DFT-r2SCAN run on hexagonal AlInSe2S (space group P61) finished: formation energy from the elements = -0.9 eV atom⁻¹
DFT-r2SCAN run on tetragonal Ca2NaSe (space group P4/nmm) finished: cell volume per atom = 33 Å³/atom